- CrRuSb2 (space group Pmc21), spins up-up-down-down: AM05 magnetization M 0.0 Bohr magnetons per atom
- AgOsTaO6 (space group P312), +2% biaxial strain in the (0001) plane: r²SCAN+rVV10 magnetization M 0.2 Bohr magnetons per atom
- Al2Co5Mo (space group R-3m): PBEsol (remark: doubtful) magnetization M 0.8 Bohr magnetons per atom
- MnS2 (space group Fmm2): r²SCAN+D3(BJ) magnetization M 1.0 Bohr magnetons per atom